Be-substituted rocksalt CaO (8 Be_Ca per 16-f.u. cell) (one quasi-random atomic arrangement, lattice vectors frozen at their stress-free values, symmetry P1, pseudo-cubic axes a, b, c from shortest to longest, one domain at 0 K) was studied in r2SCAN+rVV10 with PBEsol's Born charges and ε∞ (remark: this method missed its lab check; the rock-salt cell is probably only metastable; the rock-salt cell is partly reconstructed), where its average total (electronic + ionic) dielectric constant equals 10.1, its static relative permittivity along the a axis equals 8.75, its static relative permittivity along the b axis equals 10.1 and its static ε$_r$ along c equals 11.4. polar orthorhombic (Pca21) HfO2 with Y on 6.25% of the cation sites and Mo on 3.12% of the cation sites (stress-free, one quasi-random Hf29Y2MoO64 cell) was studied in r²SCAN, where its average low-frequency dielectric constant at constant strain equals 23.2, its ε$_{11}$^S (static, a = long axis) equals 20.0, its constant-strain static dielectric constant, b-axis component equals 25.6 and its ε$_c$ at fixed strain (static, polar axis) equals 24.0. Hf-alloyed RP Sr$_4$Ti$_3$O$_{10}$ (2 Ti → Hf per 2 f.u.) (lowest-energy configuration located, stress-free, space-group symmetry P21/c, ideal Ruddlesden-Popper axes with a ≤ b, clamped single domain at 0 K) was studied in r2SCAN+rVV10 with PBEsol's Born charges and ε∞ (remark: this method missed its lab check; the Ruddlesden-Popper cell can't hold tilts that may lower it; a very soft mode makes the permittivity uncertain along one axis; functionals disagree over twofold along one direction; its symmetry isn't settled), where its average total (electronic + ionic) dielectric constant equals 396, its static relative permittivity along the a axis equals 580, its static relative permittivity along the b axis equals 580 and its static ε$_r$ along c equals 26.1. Within PBEsol, a SrTiO$_3$-based perovskite alloy with 4 Nd on the Sr sublattice and 4 Al on the Ti sublattice per 8 formula units (one SQS, stress-free, space group Cc, pseudocubic axes a ≤ b ≤ c, single domain at 0 K and fixed strain) (remark: the same calculation in r2SCAN+rVV10 missed its lab check; omits the quantum motion that keeps real SrTiO3 non-polar) is found to have an average total (electronic + ionic) dielectric constant of 45.5, a static relative permittivity along the a axis of 45.7, a static relative permittivity along the b axis of 45.5 and a static ε$_r$ along c of 45.5. Within r²SCAN, ZrO$_2$:La,V (3.12 and 3.12 cat%, respectively) in the monoclinic P21/c phase (stress-free, Zr$_{30}$LaVO$_{64}$ SQS supercell, one configuration) is found to have an average low-frequency dielectric constant at constant strain of 22.1, a smallest principal component of the clamped static dielectric tensor of 17.6, an intermediate principal low-frequency dielectric constant at constant strain, ionic plus electronic of 22.6 and a greatest principal value of the static relative permittivity tensor at zero strain change of 26.0. Within HSE06, polar orthorhombic (Pca21) ZrO2 with Si on 3.12% of the cation sites and Ti on 3.12% of the cation sites (stress-free, one quasi-random Zr30SiTiO64 cell) (remark: the polar phase is strongly distorted; linear only in small fields) is found to have an average low-frequency dielectric constant at constant strain of 35.0, an ε$_{11}$^S (static, a = long axis) of 20.0, a constant-strain static dielectric constant, b-axis component of 34.5 and an ε$_c$ at fixed strain (static, polar axis) of 50.5. Be-substituted rocksalt SrO (4 Be_Sr per 16-f.u. cell) (one quasi-random atomic arrangement, lattice vectors frozen at their stress-free values, symmetry P1, pseudo-cubic axes a, b, c from shortest to longest, one domain at 0 K) was studied in r2SCAN+rVV10 with PBEsol's Born charges and ε∞ (remark: this method missed its lab check), where its average total (electronic + ionic) dielectric constant equals 11.8, its static relative permittivity along the a axis equals 10.6, its static relative permittivity along the b axis equals 12.5 and its static ε$_r$ along c equals 12.3. Within PBEsol, Ba-alloyed RP Sr$_4$Ti$_3$O$_{10}$ (1 Sr → Ba per 2 f.u.) (stress-free, space group Amm2, the ideal Ruddlesden-Popper cell's axes a ≤ b, single domain at 0 K and fixed strain) (remark: the same calculation in r2SCAN+rVV10 missed its lab check; a very soft mode makes the permittivity uncertain along one axis; functionals disagree over twofold along one direction) is found to have an average total (electronic + ionic) dielectric constant of 1040, a static relative permittivity along the a axis of 1550, a static relative permittivity along the b axis of 1550 and a static ε$_r$ along c of 41.3. polar Pca2₁ Hf$_{0.5}$Zr$_{0.5}$O$_2$ with cation-site fractions of 6.25% Mg and 12.5% Nb (stress-free, Hf$_{13}$Zr$_{13}$Nb$_4$Mg$_2$O$_{64}$ SQS supercell, one configuration) was studied in PBEsol, where its average low-frequency dielectric constant at constant strain equals 26.2, its ε$_{11}$^S (static, a = long axis) equals 23.1, its constant-strain static dielectric constant, b-axis component equals 28.6 and its ε$_c$ at fixed strain (static, polar axis) equals 27.0. Within r²SCAN, P42/nmc tetragonal Hf$_{0.5}$Zr$_{0.5}$O$_2$:N (3.12% of anion sites) with charge-compensating V_O (1.56% of O sites) (coherent with the (111) plane of the polar phase at +2% biaxial strain, in its own most stable orientation, one SQS supercell (Hf$_{16}$Zr$_{16}$O$_{61}$N$_2$)) (remark: the same calculation in r2SCAN+rVV10 missed its lab check; the tetragonal cell is distorted, and is tetragonal only on average; linear only in small fields) is found to have an average low-frequency dielectric constant at constant strain of 31.3, a clamped static out-of-plane κ for a fourfold axis about 55° to the film normal of 26.5, a smallest principal component of the clamped static dielectric tensor of 20.5, an intermediate principal low-frequency dielectric constant at constant strain, ionic plus electronic of 31.4 and a greatest principal value of the static relative permittivity tensor at zero strain change of 42.0. calcium-doped tetragonal ZrO$_2$ (space group P42/nmc) with Ca on 6.25% of its cation sites and compensating vacancies on 3.12% of its O sites (coherent with the (001) plane of the polar phase at 0% biaxial strain, in its own most stable orientation, one SQS supercell (Zr$_{30}$Ca$_2$O$_{62}$)) was studied in r2SCAN+rVV10 (remark: this method missed its lab check; the tetragonal cell is distorted, and is tetragonal only on average), where its average low-frequency dielectric constant at constant strain equals 32.4, its static dielectric constant ε$_{33}$ along the film normal (fixed strain, 4-fold axis along the normal) equals 29.0, its smallest principal component of the clamped static dielectric tensor equals 27.0, its intermediate principal low-frequency dielectric constant at constant strain, ionic plus electronic equals 31.1 and its greatest principal value of the static relative permittivity tensor at zero strain change equals 39.3. Within r²SCAN, polar orthorhombic (Pca21) HfO2 with Be on 3.12% of the cation sites and compensating vacancies on 1.56% of the O sites ((111) film at -2% biaxial strain, one quasi-random Hf31BeO63 cell) (remark: not checked against measurements) is found to have an average low-frequency dielectric constant at constant strain of 20.2, an out-of-plane static relative permittivity of the film, strain-clamped of 22.0, a direction-averaged optical permittivity of 4.65, an ε$_{11}$^S (static, a = long axis) of 18.0, a constant-strain static dielectric constant, b-axis component of 21.7 and an ε$_c$ at fixed strain (static, polar axis) of 21.0. Hf$_{0.5}$Zr$_{0.5}$O$_2$:Y,W (6.25 and 3.12 cat%, respectively) in the monoclinic P21/c phase (stress-free, Zr$_{15}$Hf$_{14}$Y$_2$WO$_{64}$ SQS supercell, one configuration) was studied in r²SCAN, where its average low-frequency dielectric constant at constant strain equals 19.6, its smallest principal component of the clamped static dielectric tensor equals 15.9, its intermediate principal low-frequency dielectric constant at constant strain, ionic plus electronic equals 20.4 and its greatest principal value of the static relative permittivity tensor at zero strain change equals 22.4. TiO$_2$ in the anatase structure with 1 Ti vacancy accompanying 4 Ti-site Sb per 16 formula units (lowest in energy of the arrangements tried, relaxed to σ$_{ij}$ = 0, P1 space group, ideal anatase frame with a ≤ b, one domain, fixed-strain response at 0 K) was studied in r2SCAN+rVV10 with PBEsol's Born charges and ε∞ (remark: this method missed its lab check), where its average total (electronic + ionic) dielectric constant equals 27.9, its static relative permittivity along the a axis equals 29.0, its static relative permittivity along the b axis equals 36.8 and its static ε$_r$ along c equals 18.0. polar Pca2₁ Hf$_{0.5}$Zr$_{0.5}$O$_2$ with cation-site fractions of 12.5% Sc and 6.25% W (stress-free, Hf$_{13}$Zr$_{13}$Sc$_4$W$_2$O$_{64}$ SQS supercell, one configuration) was studied in PBEsol, where its average low-frequency dielectric constant at constant strain equals 25.6, its ε$_{11}$^S (static, a = long axis) equals 21.8, its constant-strain static dielectric constant, b-axis component equals 28.3 and its ε$_c$ at fixed strain (static, polar axis) equals 26.8. Within r²SCAN, Hf$_{0.5}$Zr$_{0.5}$O$_2$ in the monoclinic P21/c phase, Al substituting on 6.25% of cation sites and Cl on 3.12% of anion sites (stress-free, Hf$_{15}$Zr$_{15}$Al$_2$O$_{62}$Cl$_2$ SQS supercell, one configuration) is found to have an average low-frequency dielectric constant at constant strain of 18.9, a smallest principal component of the clamped static dielectric tensor of 16.2, an intermediate principal low-frequency dielectric constant at constant strain, ionic plus electronic of 19.5 and a greatest principal value of the static relative permittivity tensor at zero strain change of 21.1.